r2SCAN meta-GGA run on Bi2Te3-type In2Te3 finished: density of states N(E) averaged over approximately EF ± 0.2 eV = 0.227 states/eV per atom
DFT (PBEsol) run on Ni2Ru in #10, using the Ni2Cu cell parameters finished: density of states N(E) averaged over approximately EF ± 0.2 eV = 1.471 states/eV per atom